{"formula": "LaAu2Sn2", "sg": "I4/mmm, No. 139", "xc": "HSEsol", "DOS near E_F (about ±0.2 eV) [states/eV per atom]": 0.222}
{"formula": "Ca2Rh3As", "sg": "R-3m, No. 166", "case": "+0.5% equibiaxial strain in (0001)", "xc": "r²SCAN", "DOS near E_F (about ±0.2 eV) [states/eV per atom]": 0.488, "elastic strain energy [meV/atom]": 0.612, "average in-plane stress (tensile positive) [GPa]": 1.064}
{"formula": "PtSeTe", "sg": "C2/m, No. 12", "xc": "BEEF-vdW", "DOS near E_F (about ±0.2 eV) [states/eV per atom]": 0.341}
{"formula": "Nb4B2SnSb", "sg": "P-6m2, No. 187", "xc": "r²SCAN", "DOS near E_F (about ±0.2 eV) [states/eV per atom]": 0.312}
{"formula": "Cu3SbS2Te2", "sg": "Cmm2, No. 35", "xc": "GGA-PBEsol", "DOS near E_F (about ±0.2 eV) [states/eV per atom]": 0.300}
{"formula": "RuGe2", "sg": "C2/m", "case": "at 20 GPa", "xc": "GGA-PBEsol", "DOS near E_F (about ±0.2 eV) [states/eV per atom]": 0.192}
{"formula": "IrO2", "sg": "P42/mnm, No. 136", "case": "uniaxial [001] strain of -3%", "xc": "MS-B86bl", "DOS near E_F (about ±0.2 eV) [states/eV per atom]": 0.492, "elastic strain energy [meV/atom]": 14.84, "tension-positive uniaxial stress [GPa]": -14.06}
{"formula": "MnNi5", "sg": "Cmmm, No. 65", "xc": "SOGGA", "DOS near E_F (about ±0.2 eV) [states/eV per atom]": 1.178, "spin polarisation of the electronic states near the Fermi level [%]": -19.38, "highest spin magnetic moment among all atomic sites [μB]": 3.049}
{"formula": "Sr2PtP", "sg": "Amm2, No. 38", "xc": "vdW-DF2", "DOS near E_F (about ±0.2 eV) [states/eV per atom]": 0.872, "average band velocity magnitude at E_F [10⁵ m/s]": 2.216}
{"formula": "Fe7Pd", "sg": "Im-3m, No. 229", "xc": "DFT-LDA", "DOS near E_F (about ±0.2 eV) [states/eV per atom]": 0.738, "spin polarisation of the electronic states near the Fermi level [%]": -42.62, "highest spin magnetic moment among all atomic sites [μB]": 2.699}
{"formula": "CdRhNiIn", "sg": "F-43m, No. 216", "xc": "HISS", "DOS near E_F (about ±0.2 eV) [states/eV per atom]": 0.419, "average band velocity magnitude at E_F [10⁵ m/s]": 6.303}
{"formula": "Au2AgGa", "sg": "I4/mmm, No. 139", "xc": "DFT-LDA", "DOS near E_F (about ±0.2 eV) [states/eV per atom]": 0.355, "average band velocity magnitude at E_F [10⁵ m/s]": 9.831}